First-principles data

[hybrid DFT (HSE06)] monoclinic Bi3AsO6 (No. 15): calculated band gap = 3.03 eV
[G0W0 with spin-orbit coupling] trigonal Sb8O11 (No. 156): calculated band gap = 2.86 eV
[HSE06+D3] tetragonal ScCuSrBaO3Te (No. 129): calculated band gap = 2.37 eV
[hybrid DFT (HSE06)] monoclinic Nb2LiNaTe4 (No. 12): calculated band gap = 0.00 eV
[DFT (r2SCAN)] rhombohedral ScPa2KP4 (No. 166): calculated band gap = 0.19 eV
[hybrid DFT (HSE06)] norbergite-type Al3BO6: calculated band gap = 7.63 eV
[DFT (r2SCAN)] orthorhombic Li3CsI4 (No. 63): calculated band gap = 4.54 eV
[HSE06+D3] monoclinic W3O12S (No. 14): calculated band gap = 2.48 eV
[hybrid DFT (HSE06)] tetragonal Ca15RhO32 (No. 139): calculated band gap = 3.31 eV
[hybrid DFT (HSE06)] ZnGaAlO4 (Imma): calculated band gap = 5.10 eV
[r2SCANh] rhombohedral TcMgSi62 (No. 160): calculated band gap = 0.65 eV
[hybrid DFT (HSE06)] tetragonal Si39C41 (No. 115): calculated band gap = 2.19 eV
[hybrid DFT (HSE06)] cubic Ag3KGe4Si3S12 (No. 218): calculated band gap = 3.29 eV
[HSEsol] triclinic In16Ag16TeSe16S15 (No. 1): calculated band gap = 1.14 eV
[DD-RSH-CAM with spin-orbit coupling] orthorhombic CaBi2O7B2 (No. 62): calculated band gap = 4.87 eV
[DFT (r2SCAN)] MgRe2N4 (P63/mmc): calculated band gap = 0.55 eV